Relaxed structures from a DFT study of these cases:
- C on O's site with added H near the interface of amorphous Al2O3 on amorphous In3GaZn2O8
- C on O's site near the interface of amorphous Al2O3 on amorphous In3GaZn2O8

They can include metastable forms and reference structures, such as a clean host or a free molecule. Learned potentials proposed many of the starting structures, and made any amorphous part.

A periodic cell (Al52CGa10In30O157Zn20, charge +2), relaxed in r2SCAN:
270
Lattice="11 0 0 0 11 0 0 0 26.1985" pbc="T T T"
O 0.343 10.056 0.227
O 7.57 9.468 0.266
In 8.219 3.474 0.517
O 5.555 7.151 0.613
In 2.576 3.768 0.662
Zn 6.948 0.22 0.845
Zn 3.607 0.356 0.807
O 9.258 5.131 1.044
Ga 5.753 5.269 1.058
In 3.493 7.47 1.117
In 9.425 9.12 1.126
O 5.997 3.172 1.183
O 1.348 7.722 1.173
O 3.877 5.234 1.415
In 0.119 6.015 1.457
Zn 0.08 2.461 1.652
O 3.294 9.678 1.74
O 9.23 2.22 1.797
O 3.305 2.068 1.896
Zn 1.364 9.718 1.965
O 1.076 4 2.303
O 9.479 7.461 2.389
O 5.863 0.106 2.45
O 0.873 0.805 2.577
O 8.882 10.536 2.627
Zn 8.489 5.719 2.745
In 5.325 2.111 2.834
O 6.557 5.62 2.759
O 4.015 7.286 3.173
Ga 2.337 1.587 3.446
Zn 4.162 5.23 3.4
In 4.37 9.529 3.542
Ga 10.359 0.132 3.557
Zn 8.981 2.713 3.638
O 0.6 6.51 3.648
O 0.217 9.435 3.576
O 7.217 2.009 3.878
O 9.529 4.517 4.095
Ga 10.203 7.726 4.102
O 3.622 0.479 4.217
O 4.728 3.564 4.229
In 7.333 10.743 4.175
Zn 2.369 7.172 4.274
O 6.205 8.973 4.261
In 0.701 4.457 4.381
In 6.407 6.919 4.549
O 10.138 1.498 4.751
O 2.656 5.343 4.815
O 1.817 2.615 4.885
O 8.536 7.136 4.966
O 3.012 8.8 5.17
Zn 1.222 9.469 5.252
In 6.476 2.872 5.61
O 6.846 4.979 5.723
O 8.829 10.253 5.706
O 6.328 0.585 5.901
O 10.869 8.096 5.857
Zn 4.317 0.643 5.987
In 3.355 3.915 6.038
In 8.932 5.025 6.076
O 5.16 6.953 6.258
Zn 1.339 1.578 6.539
O 0.124 4.76 6.567
In 9.456 0.996 6.722
O 4.699 2.467 6.688
O 0.988 10.685 6.668
O 8.322 2.92 6.779
In 8.841 8.447 6.815
Zn 0.346 6.632 7.073
In 3.944 8.358 7.08
Zn 5.823 5.505 7.322
O 2.214 3.004 7.564
O 9.272 6.476 7.578
O 4.282 10.464 7.554
O 1.822 7.787 7.784
O 7.034 8.885 7.889
In 6.48 10.907 7.862
O 10.963 1.727 8.018
Ga 0.825 9.425 8.012
O 4.143 4.816 8.142
In 0.416 3.728 8.534
O 8.361 0.696 8.559
O 10.13 8.991 8.572
In 4.005 2.675 8.687
In 7.675 2.797 8.828
O 6.776 4.784 8.938
O 5.791 1.552 9.112
Zn 8.459 5.803 9.184
O 4.237 8.318 9.238
O 9.469 4.103 9.446
O 1.573 10.024 9.573
In 3.637 10.385 9.632
Zn 0.918 0.902 9.655
Zn 2.323 7.45 9.668
In 6.631 8.398 9.843
O 2.876 1.383 9.93
In 4.848 5.273 10.078
O 1.574 3.932 10.314
Ga 10.18 8.175 10.275
O 8.515 7.324 10.397
O 0.557 6.976 10.504
In 8.878 0.294 10.657
O 10.559 1.572 10.848
O 4.483 3.337 10.803
O 5.944 6.755 10.945
O 7.053 10.212 10.884
O 7.741 2.192 10.969
Zn 5.815 1.871 11.108
O 3.176 6.362 11.102
Ga 2.716 2.838 11.393
O 10.093 9.621 11.418
In 9.11 3.67 11.459
O 4.173 9.808 11.624
In 1.324 5.435 11.807
In 4.369 7.738 12.095
Zn 7.71 6.869 12.196
O 1.954 1.38 12.396
O 10.805 3.665 12.581
O 7.913 4.955 12.573
Zn 6.135 10.223 12.602
Ga 0.136 1.727 12.676
O 5.164 1.097 12.854
O 2.63 4.048 12.871
O 6.17 8.204 12.977
O 9.666 0.583 13.139
In 3.191 10.92 13.1
Ga 9.758 9.654 13.243
O 8.828 8.055 13.452
O 0.616 5.822 13.78
O 3.359 7.958 14.027
Ga 6.026 2.001 14.231
O 5.77 3.846 14.163
Zn 3.916 4.256 14.18
Al 7.616 4.289 14.192
O 1.21 8.734 14.222
Al 0.033 4.163 14.334
C 2.547 9.06 14.288
O 7.82 2.444 14.41
O 0.347 2.287 14.554
O 6.571 10.41 14.621
In 7.197 8.375 14.727
O 9.38 4.509 14.905
Al 0.751 7.11 14.928
O 9.764 10.009 15.102
In 9.256 1.091 15.216
O 7.311 5.77 15.334
O 4.091 5.704 15.714
O 2.928 9.325 15.67
O 5.337 1.475 15.922
O 10.227 7.192 15.89
Al 3.682 7.518 15.919
Al 9.02 5.862 15.971
O 5.595 7.622 16.03
O 3.122 3.36 16.094
O 0.816 4.28 16.072
O 1.988 6.782 16.107
Al 1.074 2.473 16.203
Al 5.785 5.782 16.329
Al 6.249 10.972 16.255
Al 9.823 8.88 16.427
Al 2.426 5.036 16.474
Al 1.841 10.331 16.616
O 1.933 1.031 16.73
O 8.112 8.434 16.72
O 7.872 0.376 16.826
O 10.336 2.068 16.856
Al 4.574 2.76 16.916
O 0.345 9.57 17.143
O 5.702 4.141 17.177
O 5.502 9.778 17.352
O 8.83 4.995 17.509
Al 6.554 8.201 17.545
Al 9.455 3.344 17.605
O 3.788 7.724 17.846
O 7.819 2.777 18.02
O 6.61 6.326 17.996
Al 7.145 4.443 18.186
O 2.662 10.23 18.235
O 2.427 5.203 18.281
Al 7.838 1.083 18.43
O 4.178 1.973 18.439
Al 4.159 9.346 18.414
O 1.388 2.599 18.745
Al 2.517 1.149 18.763
Al 2.676 6.845 18.912
Al 0.827 9.549 18.891
O 6.393 0.471 19.212
O 10.115 3.423 19.249
O 1.326 7.905 19.218
Al 1.213 4.317 19.288
O 6.775 8.486 19.294
O 9.308 0.808 19.402
O 10.166 9.049 19.432
O 0.84 0.225 19.549
Al 10.864 1.804 19.541
O 0.055 5.651 19.483
Al 7.196 6.755 19.746
O 7.478 4.728 19.922
Al 5.049 1.503 20.007
Al 9.415 4.978 20.025
O 8.928 6.75 20.004
Al 10.658 7.356 19.97
O 4.493 9.315 20.18
O 3.322 0.873 20.425
Al 6.332 9.934 20.385
Al 9.427 10.316 20.363
O 3.428 6.677 20.505
O 5.909 6.355 20.909
O 5.906 2.79 20.983
O 1.906 4.252 20.962
O 7.923 10.182 21.143
O 0.448 1.915 21.264
Al 4.795 7.716 21.324
O 5.512 0.332 21.432
Al 6.11 4.597 21.379
O 2.02 9.795 21.518
Al 3.752 10.456 21.53
Al 0.938 0.208 21.553
O 9.826 4.618 21.694
Al 2.963 5.486 21.716
O 0.111 7.381 21.677
O 10.387 10.436 21.798
O 6.132 8.751 21.987
Al 1.364 3.059 22.17
O 4.37 4.542 22.241
Al 6.497 1.626 22.356
Al 1.656 8.141 22.431
Al 0.088 5.733 22.614
O 3.577 8.245 22.572
O 8.156 2.261 22.724
Al 7.497 9.537 22.738
O 1.872 6.284 22.833
O 7.164 4.833 22.862
O 2.771 2.398 23.04
Al 8.785 4.061 23.026
O 3.931 10.867 23.335
O 1.022 0.447 23.433
O 0.627 4.034 23.381
O 8.944 8.872 23.512
Al 10.396 9.979 23.489
O 6.972 0.058 23.586
Al 4.146 3.379 23.559
O 5.577 2.357 23.717
O 9.797 5.854 23.843
Al 2.643 0.859 23.936
O 0.719 8.812 23.88
O 4.973 6.424 24.033
Al 4.117 7.893 24.22
Al 8.571 1.543 24.324
Al 6.513 5.745 24.265
Al 5.373 10.784 24.39
Al 9.213 7.353 24.482
O 9.829 0.318 24.601
O 9.316 3.331 24.637
O 5.372 9.072 24.82
O 7.513 7.097 24.866
Al 0.031 3.856 25.021
O 4.002 3.378 25.325
O 2.791 8.039 25.345
Al 0.511 0.605 25.421
O 2.321 0.609 25.598
Al 5.678 2.572 25.63
O 6.564 4.579 25.592
O 7.456 1.76 25.699
Al 1 8.395 25.654
O 10.248 7.768 25.829
O 5.164 0.754 25.855
O 0.431 2.33 25.888
Al 6.536 8.211 25.858
O 1.009 4.961 25.985

A periodic cell (Al52CGa10In30O157Zn20, charge +2), relaxed in r2SCAN:
270
Lattice="11 0 0 0 11 0 0 0 26.1985" pbc="T T T"
O 0.36 10.1 0.229
O 7.566 9.446 0.286
In 8.242 3.456 0.46
In 2.554 3.781 0.618
O 5.582 7.134 0.614
Zn 3.572 0.391 0.808
Zn 6.912 0.186 0.862
O 9.29 5.122 1.007
Ga 5.754 5.248 1.051
In 3.526 7.491 1.115
In 9.431 9.157 1.144
O 5.987 3.167 1.185
O 1.385 7.755 1.193
O 3.873 5.242 1.399
In 0.135 6.053 1.449
Zn 0.068 2.518 1.623
O 9.219 2.25 1.812
O 3.296 9.714 1.755
O 3.296 2.102 1.902
Zn 1.363 9.758 1.964
O 1.07 4.041 2.31
O 9.473 7.475 2.398
O 5.856 0.127 2.485
O 0.865 0.855 2.581
O 8.87 10.565 2.64
Zn 8.491 5.729 2.687
In 5.313 2.134 2.841
O 6.568 5.633 2.752
O 4.042 7.311 3.179
Zn 4.13 5.243 3.37
Ga 2.327 1.635 3.452
In 4.374 9.58 3.549
Ga 10.352 0.182 3.55
Zn 8.961 2.764 3.636
O 0.211 9.48 3.573
O 0.603 6.56 3.659
O 7.204 2.041 3.895
O 9.521 4.566 4.091
Ga 10.191 7.761 4.108
O 3.621 0.532 4.235
O 4.72 3.605 4.216
In 7.331 10.787 4.208
Zn 2.381 7.22 4.273
O 6.205 9.015 4.268
In 0.69 4.504 4.379
In 6.387 6.956 4.521
O 10.118 1.544 4.747
O 2.652 5.388 4.794
O 1.798 2.663 4.884
O 8.516 7.197 4.979
O 3.026 8.842 5.181
Zn 1.223 9.498 5.245
In 6.459 2.92 5.613
O 6.825 5.033 5.692
O 8.85 10.3 5.7
O 10.862 8.148 5.852
O 6.343 0.624 5.951
Zn 4.329 0.662 6.011
In 3.343 3.974 6.027
In 8.915 5.106 6.061
O 5.173 7.052 6.265
Zn 1.342 1.625 6.552
O 4.67 2.512 6.648
O 0.112 4.831 6.566
In 9.436 1.06 6.716
O 8.322 3.001 6.747
O 1.071 10.727 6.66
In 8.812 8.509 6.827
Zn 0.337 6.704 7.083
In 3.962 8.451 7.119
Zn 5.822 5.583 7.298
O 2.192 3.081 7.542
O 9.26 6.539 7.573
O 4.283 10.544 7.615
O 1.828 7.86 7.795
O 7.03 8.944 7.931
In 6.463 10.964 7.948
O 10.962 1.749 8.006
Ga 0.832 9.507 8.012
O 4.119 4.888 8.053
O 8.352 0.779 8.529
In 0.398 3.752 8.524
O 10.131 9.055 8.53
In 3.993 2.732 8.646
In 7.685 2.898 8.795
O 6.754 4.862 8.882
O 5.825 1.716 9.052
Zn 8.421 5.864 9.173
O 4.307 8.431 9.257
O 9.467 4.18 9.41
O 1.575 9.987 9.623
Zn 2.179 7.657 9.733
Zn 0.935 0.921 9.769
O 2.881 1.401 9.812
In 3.637 10.429 9.797
In 6.538 8.429 9.888
In 4.691 5.418 10.007
Ga 10.09 8.258 10.245
O 1.539 4.04 10.277
O 8.436 7.39 10.352
O 0.44 7.051 10.528
In 8.786 0.37 10.643
O 4.419 3.452 10.693
O 6.869 10.359 10.707
O 10.498 1.611 10.831
O 7.758 2.306 10.906
Zn 5.827 2.062 11.046
O 3.093 6.54 11.023
O 5.865 6.756 10.957
Ga 2.685 2.961 11.376
In 9.174 3.707 11.438
O 9.892 9.697 11.356
In 1.325 5.537 11.822
O 4.049 9.881 11.825
O 1.929 1.45 12.194
Zn 7.776 6.922 12.196
In 4.362 7.798 12.22
O 7.981 5.011 12.537
O 10.834 3.672 12.576
Zn 6.054 10.344 12.561
O 5.357 1.275 12.735
Ga 0.162 1.743 12.682
O 2.71 4.195 12.8
O 6.31 8.335 12.817
O 9.704 0.617 13.174
Ga 9.854 9.669 13.243
In 3.293 0.308 13.407
O 8.918 8.045 13.468
O 0.913 9.556 13.567
O 0.594 5.8 13.79
Zn 4.071 4.97 13.862
O 3.681 7.007 13.972
O 5.772 4.035 14.086
Ga 5.969 2.189 14.21
Al 7.653 4.345 14.16
Al 0.054 4.136 14.347
O 7.785 2.51 14.416
O 0.49 2.319 14.526
C 1.325 8.787 14.453
O 6.545 10.4 14.583
In 7.212 8.402 14.668
O 9.4 4.503 14.886
Al 0.721 6.951 15.062
O 9.684 9.998 15.128
In 9.181 1.083 15.219
O 2.345 9.258 15.235
O 7.343 5.734 15.374
Al 3.726 7.248 15.773
O 5.328 1.518 15.868
O 4.113 5.481 15.972
Al 9.025 5.788 16.022
O 10.204 7.127 16.001
O 5.595 7.53 15.974
O 0.771 4.294 16.106
Al 1.164 2.472 16.196
O 2.027 6.677 16.161
Al 6.197 10.981 16.192
O 2.961 3.209 16.309
Al 5.829 5.672 16.382
Al 9.76 8.843 16.427
Al 2.428 4.92 16.56
Al 1.761 10.291 16.563
O 8.057 8.412 16.697
O 7.812 0.355 16.811
O 1.854 0.965 16.828
O 10.341 2.044 16.798
Al 4.529 2.714 16.935
O 0.282 9.521 17.144
O 5.749 4.015 17.224
O 5.45 9.754 17.281
O 8.835 4.913 17.549
Al 6.499 8.155 17.491
Al 9.487 3.272 17.637
O 3.803 7.669 17.804
O 6.613 6.257 18.001
O 7.863 2.695 18.081
Al 7.168 4.334 18.225
O 2.631 10.112 18.153
Al 7.832 1.001 18.434
O 4.178 1.855 18.434
O 2.399 5.143 18.353
Al 4.148 9.284 18.38
Al 2.488 1.078 18.727
O 1.38 2.536 18.817
Al 2.685 6.804 18.884
Al 0.81 9.476 18.866
O 6.393 0.394 19.235
O 1.317 7.84 19.221
O 10.124 3.363 19.299
Al 1.187 4.256 19.328
O 6.742 8.442 19.252
O 9.317 0.732 19.397
O 0.031 5.59 19.544
O 10.161 8.982 19.453
O 0.845 0.141 19.569
Al 10.871 1.736 19.569
Al 7.183 6.721 19.718
Al 5.02 1.415 19.995
O 7.475 4.649 19.957
O 8.906 6.703 20.018
Al 10.651 7.299 19.992
Al 9.397 4.931 20.061
O 4.483 9.259 20.164
O 3.302 0.774 20.418
Al 6.331 9.868 20.377
Al 9.431 10.253 20.375
O 3.43 6.639 20.494
O 5.909 6.307 20.895
O 5.861 2.725 20.976
O 1.9 4.202 20.991
O 7.922 10.119 21.147
O 0.438 1.85 21.297
Al 4.793 7.668 21.298
Al 6.09 4.549 21.358
Al 0.942 0.143 21.544
O 5.492 0.257 21.451
Al 3.741 10.371 21.542
O 2.011 9.73 21.555
Al 2.965 5.445 21.7
O 0.1 7.324 21.707
O 9.768 4.615 21.765
O 10.385 10.387 21.814
O 6.142 8.69 21.978
Al 1.372 2.999 22.183
O 4.371 4.508 22.244
Al 6.443 1.565 22.324
Al 1.656 8.088 22.445
Al 0.119 5.684 22.643
O 3.601 8.217 22.566
O 8.123 2.135 22.67
Al 7.51 9.47 22.742
O 1.905 6.255 22.835
Al 8.695 3.857 22.941
O 7.144 4.75 22.855
O 2.786 2.336 23.031
O 0.653 3.995 23.376
O 3.921 10.811 23.368
O 1.008 0.39 23.463
Al 4.147 3.334 23.549
O 8.966 8.827 23.537
Al 10.42 9.955 23.509
O 6.998 0.008 23.616
O 5.574 2.298 23.72
Al 2.633 0.816 23.944
O 0.724 8.764 23.902
O 10.037 5.837 24.045
O 5.007 6.399 24.054
Al 4.143 7.867 24.212
Al 8.477 1.411 24.3
Al 6.543 5.702 24.254
Al 5.377 10.749 24.402
Al 9.288 7.323 24.53
O 9.806 0.289 24.611
O 9.245 3.306 24.577
O 5.415 9.034 24.808
O 7.57 7.04 24.866
Al 10.93 4.015 24.977
O 4.013 3.367 25.318
Al 0.475 0.677 25.414
O 2.826 8.061 25.353
O 2.29 0.713 25.619
Al 5.669 2.545 25.639
O 6.579 4.551 25.596
O 7.435 1.721 25.714
Al 1.026 8.418 25.673
Al 6.576 8.167 25.842
O 5.151 0.72 25.87
O 0.347 2.416 25.862
O 10.265 7.805 25.9
O 1.026 5.003 25.986

A periodic cell (Al52CGa10In30O157Zn20, charge +2), relaxed in r2SCAN:
270
Lattice="11 0 0 0 11 0 0 0 26.1985" pbc="T T T"
O 0.349 10.11 0.233
O 7.563 9.453 0.294
In 8.27 3.461 0.421
In 2.555 3.792 0.619
O 5.595 7.148 0.638
Zn 6.887 0.188 0.848
Zn 3.558 0.396 0.794
O 9.284 5.128 1.03
Ga 5.764 5.257 1.051
In 3.528 7.494 1.108
In 9.427 9.162 1.144
O 5.992 3.179 1.187
O 1.381 7.762 1.196
O 3.88 5.25 1.401
In 0.127 6.066 1.435
Zn 0.071 2.52 1.607
O 9.222 2.254 1.801
O 3.297 9.722 1.752
O 3.306 2.104 1.904
Zn 1.363 9.758 1.957
O 1.074 4.04 2.305
O 9.473 7.484 2.412
O 5.864 0.125 2.497
O 0.869 0.859 2.578
Zn 8.493 5.726 2.703
O 8.888 10.557 2.662
In 5.327 2.138 2.834
O 6.567 5.637 2.77
O 4.04 7.32 3.176
Ga 2.334 1.633 3.445
Zn 4.15 5.248 3.368
In 4.384 9.577 3.536
Ga 10.373 0.179 3.556
Zn 8.976 2.755 3.624
O 0.233 9.479 3.589
O 0.608 6.562 3.669
O 7.217 2.034 3.896
O 9.534 4.553 4.107
Ga 10.201 7.767 4.116
O 3.608 0.515 4.238
O 4.733 3.603 4.218
In 7.348 10.778 4.208
Zn 2.387 7.218 4.267
O 6.207 9.015 4.284
In 0.704 4.504 4.368
In 6.409 6.957 4.526
O 10.121 1.533 4.759
O 2.666 5.386 4.796
O 1.804 2.658 4.881
O 8.531 7.192 4.997
O 3.047 8.833 5.194
Zn 1.249 9.491 5.256
In 6.486 2.905 5.615
O 6.85 5.014 5.692
O 8.845 10.284 5.73
O 10.872 8.147 5.869
O 6.358 0.611 5.95
Zn 4.35 0.653 5.99
In 3.358 3.954 6.009
In 8.932 5.085 6.074
O 5.211 7.04 6.28
Zn 1.351 1.615 6.553
O 4.694 2.496 6.637
O 0.134 4.824 6.577
In 9.461 1.037 6.73
O 1.03 10.725 6.66
O 8.333 2.973 6.773
In 8.83 8.489 6.848
Zn 0.345 6.698 7.081
In 4 8.444 7.114
Zn 5.851 5.552 7.293
O 2.215 3.061 7.532
O 9.271 6.513 7.589
O 4.293 10.54 7.598
O 1.848 7.874 7.781
O 7.046 8.932 7.943
In 6.493 10.948 7.938
O 10.977 1.745 8.032
O 4.151 4.865 8.044
Ga 0.819 9.503 8.021
In 0.41 3.752 8.512
O 8.388 0.74 8.556
In 4.026 2.713 8.626
O 10.134 9.037 8.572
In 7.711 2.847 8.829
O 6.781 4.822 8.887
O 5.838 1.667 9.059
Zn 8.457 5.827 9.206
O 4.353 8.449 9.262
O 9.47 4.127 9.43
O 1.555 10.036 9.61
Zn 2.202 7.534 9.664
In 3.616 10.411 9.731
Zn 0.911 0.936 9.789
O 2.898 1.404 9.81
In 6.616 8.421 9.909
In 4.779 5.368 9.996
O 1.547 4.017 10.248
Ga 10.133 8.238 10.305
O 8.479 7.363 10.367
O 0.474 7.003 10.49
In 8.841 0.293 10.675
O 4.47 3.414 10.675
O 6.897 10.354 10.727
O 10.491 1.593 10.912
O 3.145 6.473 10.928
O 5.929 6.741 10.932
O 7.757 2.217 10.952
Zn 5.834 2.014 11.075
Ga 2.706 2.937 11.305
In 9.194 3.63 11.464
O 9.943 9.645 11.461
In 1.373 5.522 11.829
O 4.025 9.862 11.765
In 4.41 7.769 12.126
O 1.951 1.423 12.16
Zn 7.806 6.858 12.232
O 7.944 4.923 12.504
O 10.862 3.688 12.581
Zn 6.078 10.316 12.563
O 2.718 4.115 12.737
O 5.187 1.222 12.763
Ga 0.23 1.783 12.785
O 6.311 8.37 12.818
In 3.244 0.244 13.204
O 10.033 0.503 13.383
Ga 10.098 9.463 13.395
O 8.902 7.913 13.465
O 3.812 6.741 13.736
Zn 4.131 4.815 13.777
O 0.637 5.848 13.761
O 5.789 3.909 14.04
O 0.706 8.791 14.071
Ga 5.97 2.087 14.23
Al 7.654 4.279 14.152
O 7.794 2.408 14.353
Al 0.097 4.215 14.361
O 0.706 2.463 14.521
O 6.451 10.477 14.576
In 7.298 8.512 14.678
O 9.403 4.484 14.845
Al 0.694 7.217 14.856
O 3.658 9.03 14.91
C 2.847 9.961 14.967
O 9.316 9.877 15.138
In 9.139 0.999 15.252
O 7.322 5.634 15.37
Al 3.814 7.252 15.457
O 5.214 1.507 15.863
O 4.104 5.523 15.921
O 2.076 6.896 15.926
O 5.628 7.518 15.913
Al 9.029 5.792 15.977
O 10.219 7.131 15.954
O 0.745 4.408 16.142
Al 1.178 2.586 16.233
Al 6.13 10.994 16.221
O 2.93 3.314 16.323
Al 5.811 5.69 16.371
Al 9.71 8.79 16.45
Al 2.401 5.087 16.49
Al 1.684 10.386 16.508
O 10.309 2.096 16.72
O 7.74 0.373 16.827
O 8.017 8.326 16.767
O 1.804 1.052 16.885
Al 4.476 2.766 16.936
O 0.227 9.577 17.082
O 5.712 4.031 17.212
O 5.418 9.77 17.293
O 8.819 4.935 17.525
Al 6.404 8.132 17.498
Al 9.448 3.29 17.611
O 7.814 2.717 18.04
O 6.574 6.25 18.011
O 3.94 7.671 17.951
O 2.572 10.124 18.126
Al 7.142 4.371 18.205
O 2.395 5.256 18.298
Al 7.791 1.035 18.441
O 4.134 1.895 18.436
Al 4.106 9.323 18.389
Al 2.438 1.122 18.721
O 1.338 2.607 18.832
Al 0.805 9.503 18.81
Al 2.738 6.868 18.916
O 6.353 0.43 19.242
O 1.315 7.863 19.185
O 10.016 3.353 19.295
Al 1.252 4.331 19.305
O 6.712 8.456 19.264
O 9.289 0.746 19.378
O 10.159 8.996 19.415
O 0.028 5.581 19.545
O 0.817 0.178 19.553
Al 10.83 1.785 19.58
Al 7.175 6.742 19.709
O 7.452 4.67 19.949
Al 4.984 1.452 19.99
Al 9.383 4.933 20.048
O 8.906 6.712 19.999
Al 10.655 7.308 19.961
O 4.464 9.318 20.185
Al 9.42 10.259 20.343
O 3.269 0.813 20.423
Al 6.311 9.893 20.37
O 3.413 6.67 20.546
O 5.906 6.342 20.909
O 5.83 2.767 20.969
O 1.936 4.232 20.98
O 7.912 10.135 21.131
O 0.424 1.874 21.3
Al 4.786 7.707 21.296
Al 6.086 4.586 21.351
Al 0.93 0.162 21.511
O 5.478 0.302 21.464
Al 3.729 10.411 21.542
O 2.005 9.756 21.559
Al 2.967 5.474 21.742
O 0.111 7.34 21.679
O 9.753 4.634 21.764
O 10.375 10.4 21.788
O 6.124 8.728 21.996
Al 1.379 3.025 22.159
Al 6.418 1.619 22.298
O 4.372 4.536 22.277
Al 1.656 8.105 22.438
Al 0.108 5.708 22.627
O 3.592 8.234 22.581
O 8.105 2.145 22.669
Al 7.516 9.484 22.726
Al 8.687 3.864 22.94
O 7.136 4.762 22.856
O 1.889 6.277 22.86
O 2.776 2.347 23.031
O 0.656 4.014 23.355
O 3.911 10.828 23.373
O 0.985 0.395 23.462
O 8.97 8.839 23.522
Al 10.426 9.972 23.486
O 7.016 0.011 23.637
Al 4.138 3.342 23.556
O 5.566 2.304 23.725
Al 2.611 0.824 23.937
O 0.716 8.773 23.899
O 10.05 5.867 24.042
O 5.004 6.423 24.098
Al 4.136 7.891 24.217
Al 8.413 1.344 24.273
Al 6.54 5.716 24.254
Al 5.372 10.767 24.395
Al 9.289 7.344 24.521
O 9.788 0.287 24.604
O 9.244 3.348 24.577
O 5.403 9.056 24.825
O 7.572 7.054 24.864
Al 10.935 4.03 24.954
O 4.011 3.374 25.325
Al 0.455 0.686 25.4
O 2.82 8.079 25.362
O 2.274 0.72 25.614
Al 5.669 2.56 25.643
O 6.582 4.562 25.597
O 7.428 1.728 25.709
Al 1.019 8.429 25.668
O 0.34 2.427 25.848
Al 6.571 8.176 25.839
O 5.149 0.731 25.874
O 10.259 7.811 25.907
O 1.024 5.008 25.985
